Calculations on an unsupported 8-cation-layer (011) slab cleaved from ferroelectric o-ZrO2 (Pca21) (polar axis c, in-plane lattice relaxed, with areas as cut, with 1 × (OH⁻ added on the positive face and H⁺ added on the negative face) per 38 Å² cell) with one-shot HSE06 on r2SCAN+rVV10 orbitals and geometries (remark: not checked against measurements) yield a surface energy (mean of both faces, relative to the crystal and free H2O at 0 K) of 1.01 J/m², an energy relative to the bulk monoclinic (P21/c) phase and free H2O at 0 K of 360.4 meV per cation and an energy of the crystal that it was cut from relative to the bulk monoclinic (P21/c) phase of 62.4 meV per cation.
Calculations on a free-standing HfO2 slab (parent phase: tetragonal P42/nmc, orientation: (001), cation layers: 6) (Miller indices referred to a 3.6 × 3.6 × 5.2 Å cell, clean surface) with r2SCAN+rVV10 (remark: not checked against measurements) yield a surface energy (mean of both faces) of 1.77 J/m², an energy relative to the bulk monoclinic (P21/c) phase of 597.1 meV per cation, an energy of the crystal that it was cut from relative to the bulk monoclinic (P21/c) phase of 127.8 meV per cation and a magnitude of the difference between its faces' vacuum levels of 0.00 eV.